First-principles data

With PBE0-D3(BJ), we obtain for the gas-phase reaction As(SiMe3)Cl2 → AsCl2 + SiMe3 a reactant As-Si distance to the leaving group of 2.411 Å, a total WMBO to the leaving ligand of 0.86, a relaxed bond stiffness (inverse compliance) of the bond being cleaved of 143 N/m, a Q_Bader(L), L = leaving ligand, reactant geometry of 0.57 e and a ΔE_elec for dissociation into unrelaxed fragments of 269 kJ mol⁻¹.